Computed values

Q: What does r2SCAN give for La₃Cu₂Au (P3̄m1, no. 164)?
A: The CIELAB lightness is 79, the CIE a* is -8, the CIELAB b* is 6 and the C*_ab is 10.